First-principles data

W2Pd3Pt3 (No. 21); LDA (VWN) (remark: doubtful: it includes the strain energy of another functional's geometry); energy relative to the composition-weighted average of WPd3 and WPt3 in their I4/mmm forms -19.73 meV atom⁻¹